Computed values

Ga4Al3As7 (C2), neutral Ga vacancy (site 1 of 2), 56-atom cell, from the pure elements | HSE06 (remark: doubtful: it includes the strain energy of another functional's geometry) | energy of formation 4.8 eV